DFT results

PBEsol run on Mn2B [I4/mcm], (100) surface, 10.0 Å film (remark: doubtful) finished: calculated energy band gap = 0.00 eV [experiment: bulk Mn2B (phase not stated): band gap = 0 eV (a metal, no gap)]
HSE06 run on Ti5In6 [Immm] finished: calculated energy band gap = 0.00 eV
HSE06 run on FrLuS2, (11-20) slab, thickness t ≈ 8 Å (ordered-cell indices), K substitution at the outermost Fr sites finished: calculated energy band gap = 3.17 eV
r2SCAN run on Ba2NbN3 [C2/c] finished: calculated energy band gap = 2.32 eV
HSE06 run on RhSn2 [Fm-3m], (110) surface, 11.2 Å thick film finished: calculated energy band gap = 0.00 eV [experiment: bulk RhSn2 (C16, I4/mcm): band gap = 0 eV (a metal, no gap)]
HSE06 run on SrCaRhGa [R3m], (11-20) surface, 4.3 Å thick film finished: calculated energy band gap = 0.00 eV
LDA run on NaAuC2 [P4/mmm], (110) surface, 10.5 Å thick film finished: calculated energy band gap = 1.19 eV
HSE06 run on L-Mg2NF, (110) surface, 7.4 Å thick film finished: calculated energy band gap = 1.73 eV
LDA run on antifluorite dilithium telluride [Fm-3m] finished: calculated energy band gap = 2.33 eV
rVV10 run on Hf3PtS8 [P2/m] finished: calculated energy band gap = 0.90 eV
LDA run on CsNaTe [P4/nmm], (100) surface, 10.5 Å thick film finished: calculated energy band gap = 1.67 eV
HSE06 run on CsSnSbBr6 [P312], (11-20) surface, 11.2 Å thick film finished: calculated energy band gap = 3.06 eV
HSE12 run on SrRhCoAs2 [I-4m2], (100) surface, 7.8 Å thick film finished: calculated energy band gap = 0.00 eV
r2SCAN-L run on SnPb3Se4 [C2/m] finished: calculated energy band gap = 0.17 eV
HSE06 run on BaAgBiSe3 [P21/m], (010) surface, 8.5 Å film finished: calculated energy band gap = 2.11 eV
PBE0 run on CsLi3Ta4S12 [Im-3] finished: calculated energy band gap = 0.97 eV
HISS run on Sr2Ni3 [Immm] finished: calculated energy band gap = 0.00 eV
HSE06 run on WCuAl [P3_112], (0001) surface, 6.4 Å thick film finished: calculated energy band gap = 0.00 eV
HSE06 run on ScPt2Zn [P4/mmm], (110) surface, 9.3 Å film finished: calculated energy band gap = 0.00 eV
PBEsol run on Zr2N [I4_1/amd], (001) surface, 4.8 Å thick film finished: calculated energy band gap = 0.00 eV
HISS run on RuFeP4 [P2/m], (110) surface, 7.3 Å thick film finished: calculated energy band gap = 0.22 eV
PBEsol run on SrPtCuAl5 [Imm2], (010) surface, 14.6 Å thick film finished: calculated energy band gap = 0.00 eV
PBEsol run on Ti4N [Pm-3m] finished: calculated energy band gap = 0.00 eV
HSE06 run on CdZn3Se2Te2 [R3m], (11-20) surface, 6.3 Å thick film finished: calculated energy band gap = 2.54 eV
HSE06 run on Sn5PbO8 [P2/m] finished: calculated energy band gap = 0.61 eV
LDA run on Fe4B3 [C2/c], (001) surface, 3.7 Å thick film finished: calculated energy band gap = 0.00 eV
r2SCAN run on Ca3PBr3 [Pm-3m] finished: calculated energy band gap = 2.01 eV
HSE06 run on SrLaCo2O5 [P4/mmm] finished: calculated energy band gap = 0.00 eV
HSE06 run on ZrMoN [P4/nmm], (100) surface, 8.0 Å thick film finished: calculated energy band gap = 0.00 eV
r2SCAN+D3(BJ)+SOC run on BaPt2Al2 [I4/mmm] finished: calculated energy band gap = 0.00 eV
HSE06 run on Ra2LuMoO6 [Fm-3m], (110) surface, 5.9 Å thick film finished: calculated energy band gap = 0.00 eV
PBEsol run on Sr2IrZn [R3m], (11-20) surface, 6.5 Å thick film finished: calculated energy band gap = 0.00 eV